{"formula": "CdHgSSe", "sg": "R3m", "xc": "HSE06", "lattice thermal conductivity along the most conductive direction at 300 K from the Boltzmann transport equation with HSE06 [W/(m·K)]": 2.47}
{"formula": "Cu2GaBS4", "sg": "I-4", "case": "temperature: 300", "xc": "HSE06", "lattice thermal conductivity along the most conductive direction at 300 K from the Boltzmann transport equation with HSE06 [W/(m·K)]": 6.15, "orientation-averaged phonon thermal conductivity at 300 K excluding phonon-isotope scattering (BTE with the HSE06 hybrid functional) [W/(m·K)]": 6.01, "4-phonon scattering normalised by total scattering for heat-transporting modes at 300 K (phonon Boltzmann equation, HSE06 hybrid DFT) [%]": 10.2, "mean free path above which phonons carry half of the heat at 300 K (Boltzmann transport, HSE06) [nm]": 126.8, "phonon thermal conductivity along a at 300 K from the BTE with HSE06 force constants [W/(m·K)]": 5.83, "HSE06 phonon thermal conductivity in the b direction at 300 K from Boltzmann transport theory [W/(m·K)]": 5.83}
{"formula": "tetragonal yttrium pyrogermanate", "case": "temperature: 300", "xc": "HSE06", "lattice thermal conductivity along the most conductive direction at 300 K from the Boltzmann transport equation with HSE06 [W/(m·K)]": 5.01, "orientation-averaged phonon thermal conductivity at 300 K excluding phonon-isotope scattering (BTE with the HSE06 hybrid functional) [W/(m·K)]": 4.69, "4-phonon scattering normalised by total scattering for heat-transporting modes at 300 K (phonon Boltzmann equation, HSE06 hybrid DFT) [%]": 7.0, "mean free path above which phonons carry half of the heat at 300 K (Boltzmann transport, HSE06) [nm]": 40.7, "phonon thermal conductivity along a at 300 K from the BTE with HSE06 force constants [W/(m·K)]": 4.49, "HSE06 phonon thermal conductivity in the b direction at 300 K from Boltzmann transport theory [W/(m·K)]": 4.49}
{"formula": "Au₃Bi₄Lu₃", "sg": "I4̄3d", "xc": "HSE06", "lattice thermal conductivity along the most conductive direction at 300 K from the Boltzmann transport equation with HSE06 [W/(m·K)]": 0.89}
{"formula": "Ba3Sn2O7", "sg": "I4/mmm", "case": "temperature: 300", "xc": "HSE06", "lattice thermal conductivity along the most conductive direction at 300 K from the Boltzmann transport equation with HSE06 [W/(m·K)]": 5.67, "orientation-averaged phonon thermal conductivity at 300 K excluding phonon-isotope scattering (BTE with the HSE06 hybrid functional) [W/(m·K)]": 4.77, "4-phonon scattering normalised by total scattering for heat-transporting modes at 300 K (phonon Boltzmann equation, HSE06 hybrid DFT) [%]": 10.5, "mean free path above which phonons carry half of the heat at 300 K (Boltzmann transport, HSE06) [nm]": 27.6, "phonon thermal conductivity along a at 300 K from the BTE with HSE06 force constants [W/(m·K)]": 5.67, "HSE06 phonon thermal conductivity in the b direction at 300 K from Boltzmann transport theory [W/(m·K)]": 5.67}
{"formula": "magnesite (magnesium carbonate)", "xc": "HSE06", "lattice thermal conductivity along the most conductive direction at 300 K from the Boltzmann transport equation with HSE06 [W/(m·K)]": 15.32, "HSE06 isotope effect P = κ_pure/κ_nat − 1 on the lattice thermal conductivity at 300 K [%]": 2.51}
{"formula": "Nb₂O₈ZnZr", "sg": "C2/c", "case": "temperature: 300, grain: 20", "xc": "HSE06", "lattice thermal conductivity along the most conductive direction at 300 K from the Boltzmann transport equation with HSE06 [W/(m·K)]": 4.31, "orientation-averaged phonon thermal conductivity at 300 K excluding phonon-isotope scattering (BTE with the HSE06 hybrid functional) [W/(m·K)]": 3.12, "4-phonon scattering normalised by total scattering for heat-transporting modes at 300 K (phonon Boltzmann equation, HSE06 hybrid DFT) [%]": 9.0, "mean free path above which phonons carry half of the heat at 300 K (Boltzmann transport, HSE06) [nm]": 10.2, "phonon thermal conductivity along a at 300 K from the BTE with HSE06 force constants [W/(m·K)]": 3.15, "HSE06 phonon thermal conductivity in the b direction at 300 K from Boltzmann transport theory [W/(m·K)]": 1.86}
{"formula": "Ni2Mn3O8", "sg": "C2/m", "case": "temperature: 300", "xc": "HSE06", "remark": "without scattering by spins", "lattice thermal conductivity along the most conductive direction at 300 K from the Boltzmann transport equation with HSE06 [W/(m·K)]": 31.55, "orientation-averaged phonon thermal conductivity at 300 K excluding phonon-isotope scattering (BTE with the HSE06 hybrid functional) [W/(m·K)]": 26.03, "phonon thermal conductivity along a at 300 K from the BTE with HSE06 force constants [W/(m·K)]": 16.24, "HSE06 phonon thermal conductivity in the b direction at 300 K from Boltzmann transport theory [W/(m·K)]": 29.40, "component of the lattice thermal conductivity tensor along c at 300 K (DFT-HSE06, BTE) [W/(m·K)]": 30.91}